First-principles data

At the r2SCAN+rVV10 level, an N atom (in NH; bonded to H, and to O of the surface; accepting an H bond from O) of reacted atomic N (turned into NH (with H from the slab, on O)) on (101) face of alpha-cristobalite SiO2 carrying 4.9 hydroxyls per square nanometre as single silanols (adsorbate coverage of 0.61 per nm²) (remark: other products may be lower) shows a d_N-H of 1.02 angstrom, a N–O bond length to the surface of 1.36 angstrom, a H···A distance as acceptor A in O–H···A of 1.77 angstrom and a height relative to the topmost heavy atom of the surface before adsorption of 0.5 angstrom.